DFT results

With RPBE//rev-vdW-DF2, we obtain for the reaction TiCpCl3* + H* → TiCpCl2* + HCl* on Si-terminated C54-TiSi2(111) (remark: only an estimate, as no saddle converged) a barrier height from the separately adsorbed reactants of 1.60 eV.
Calculations on a surface Ge atom (bonded to Si and Ge, and to Mo of the adsorbate; 0.5 Å below the adsorbate-free surface's top heavy atom) beside reacted MoO2Cl2 (split into ClMoO2 (on Ge and Si) and Cl (on Si)) on clean p(2×2)-reconstructed Si0.5Ge0.5(100) surface with asymmetric dimers (coverage 0.82 per nm²) with PBEsol ΔSCF on r²SCAN+rVV10 geometries (remark: its lab check passed, but had no case like this; one random arrangement of the alloy; a 3p hole stands in for the 3d one; other products may be lower) yield a binding energy Eb of the germanium 3d5/2 level with respect to the vacuum level of the surface without adsorbates (calibrated to one measured line) of 34.34 eV and a germanium 3d5/2 core-electron binding energy shift (ΔCEBE) from the same level in the substrate of 0.42 eV.
With r²SCAN+rVV10 on rescaled rev-vdW-DF2 geometries, we obtain for Hf in place of one Si atom 2.6 Å below the Si-terminated MnP-type RhSi(011) surface (axes b < a < c) (remark: the same calculation in rev-vdW-DF2 missed its lab check on pure metals; reference state: a whole plane shifted sideways, so it may depend on the slab's size) an energy change on moving the impurity to this site from an equivalent site 4.2 Å below the surface of -1.02 eV.
Calculations on the aqueous cleavage of the Si-O bond of Si(OH)-O at a corner of the cage Si4O6, whose other corners bear H (a cluster model of SiO2) by HF (3 further explicit waters, etchant at 1 mol/L, associative path) with PBE0-D3(BJ)/SMD//B3LYP-D4 (remark: this method missed its lab check; the change with temperature is unreliable) yield a log₁₀(k_TST/s⁻¹) per bond (80 °C, [etchant] = 1 M) of 4.8.
Calculations on electron-induced heterolytic cleavage of gas-phase RhO into the Rh cation and the O anion with PBE0-D3(BJ)//ωB97X-D3(BJ) (remark: not checked against measurements; an atom's spin-orbit lowering may be too small) yield a thermochemical threshold Eth(0 K) of 10.12 eV.
Calculations on gaseous BMe2(StBu)⁺ (doublet, cation of: (tert-butanethiolato)dimethylborane) with ωB97X-D3(BJ) yield a zero-point vibrational energy (ZPVE) of 5.465 eV.
Calculations on the reaction Zr-O + NH3 → Zr-NH2 + H-O of one molecule with one Zr-O bond in non-crystalline ZrO2 (at one 2.18 Å bond picked for a low product, with the attacked Zr bonded to 6 O, and the leaving O to 4 Zr at angles of 100°, 103° and 106° to the bond) with transition-state theory on r²SCAN+rVV10 (remark: not checked against measurements; a learned potential made the glass; other bonds change too; the search is unsure in glasses with a metal; the attacked bond doesn't fully break; no tunnelling or back reaction) yield a log10 of the reaction rate constant k in s⁻¹ at 400 °C, starting from the molecular precursor state beside the bond of 0.7, a log10(r/s⁻¹) for the per-bond rate r at 400 °C and an equilibrium gas pressure of 1 bar of -7.2, a log10 of the reaction rate constant k in s⁻¹ at 900 °C, starting from the molecular precursor state beside the bond of 5.9 and a log10(r/s⁻¹) for the per-bond rate r at 900 °C and an equilibrium gas pressure of 1 bar of -1.9.
With RPBE + dilute-defect thermodynamics, we obtain for a missing Si atom (V_Si) in trinickel silicide (Ni3Si) (space group Pm-3m) (remark: the same calculation in r2SCAN missed its lab check on diffusion in compounds; uses lower magnetic states in which it wasn't relaxed) an E_f^eff (300 °C, stoichiometric) of 1.94 eV, an apparent activation energy of defect formation at 300 °C for a 0.2 at.% Ni excess of 1.16 eV and an apparent activation energy of defect formation at 300 °C for a 0.2 at.% Si excess of 2.71 eV.
With rev-vdW-DF2//r²SCAN+rVV10, we obtain for bis(cyclopentadienyl)dimethylhafnium adsorbed on a full inhibitor layer of bis(dimethylamino)dimethylsilane (bound by SiMe2(NMe2)2 → SiC4H12N* + C2H6N*; 1.3 per nm²), less one molecule per cell, on bare W(110) (1.48 nm² cell) (remark: not checked against measurements) a molecular ΔE_ads (negative for binding) of -1.59 eV.
With transition-state theory on HSE06-D3(BJ)//r²SCAN+rVV10, we obtain for the etch step (*O)3SiF + H(g) → (*O)2SiHF + *O• (H• breaking the Si-O back bond, from the Si side) on α-cristobalite SiO2(101) surface with a coverage of 4.9 F/nm² (1.63 nm² cell) (remark: this method missed its lab check on barriers; a lower path may exist; semilocal DFT tends to lower or remove radicals' barriers; the saddle may be that of another motion) a log₁₀[r(1 Torr, 25 °C)/s⁻¹] for reaction from the gas phase (r per free site) of -29.2, a log₁₀[r(1 Torr, 250 °C)/s⁻¹] for reaction from the gas phase (r per free site) of -14.5 and a log₁₀[r(1 Torr, 600 °C)/s⁻¹] for reaction from the gas phase (r per free site) of -6.8.
Calculations on the reaction O2* → 2 O* on Ir(111) precovered with 1.9 acac per nm² (1.61 nm² cell, acac: acetylacetonate) with r²SCAN+rVV10//rev-vdW-DF2 (remark: the same calculation in rev-vdW-DF2 missed its lab check on clean surfaces' barriers; the barrier may be too high, as the path starts above the reactants' lowest state; any barrier to entering the layer is left out) yield a TS energy vs. gas-phase reactant of -1.38 eV.
With HSE06-D3(BJ)//r²SCAN+rVV10 with a CCSD(T) cluster correction, we obtain for the etch step (*Ge)2(*GeH)GeH + HF(g) + H2O(g) → (*Ge)2(*GeH)GeF + H2(g) + H2O(g) (HF replacing H, with H2O as the proton's relay) on H/Ge(100)-(2×1) with H-Ge-Ge-H dimers (1.28 nm² cell) (remark: r2SCAN+rVV10 missed its lab check on barriers) an activation energy from the adsorbed state of 1.91 eV, a saddle-point energy relative to the separated-reactant asymptote of 1.27 eV and a reverse activation energy relative to the adsorbed products of 1.95 eV.
With transition-state theory on HSE06-D3(BJ)//r²SCAN+rVV10, we obtain for the reaction MoCl5 → MoCl5* (in which the surface's Si-Si bond parts) on Si(100)-(2×1), with one H on each dimer atom (1.18 nm² cell, gas at 10 Pa) (remark: r2SCAN+rVV10 missed its lab check on sticking probabilities; a spin crossing wasn't calculated; a structure isn't fully relaxed; other bonds change too; with estimated vibrations) a log10 of the forward rate constant from the adsorbed state (s⁻¹) at 250 °C of 5.6.
With rev-vdW-DF2, we obtain for H loss from cyclo[C(O)CH2CHCHCHCHCH2CH]* to the surface, giving cyclo[C(O)CH2CHCHCHCHCHCH]* + H*, on Cu(111) (remark: this method missed its lab check) an activation energy (Ea) relative to the adsorbed reactant state of 0.94 eV.
Calculations on Sc solute at the (10-12)[1-210] symmetrical tilt grain boundary in hcp Ru (substituting for Ru 2.9 Å from the boundary plane, one solute atom per 0.69 nm²) with r2SCAN (remark: this method missed its lab check) yield a solute binding energy relative to a substitutional site in bulk Ru, negative if bound of -0.20 eV.
With HSE06-D3(BJ)//r²SCAN+rVV10, we obtain for the etch step (*N)SiF3 + H2(g) → *NH + SiHF3(g) (H2 breaking the last Si-N back bond; once the site has reacted with 2 HF; the site also has a dative bond) on β-Si3N4(0001) with 6.0 NH2 and 6.0 NH per nm² (1.50 nm² cell) (remark: the reference surface relaxed to a lower form) a bottom of the slab's unoccupied states relative to vacuum at the end of the step, with any evolved gas removed of -0.72 eV.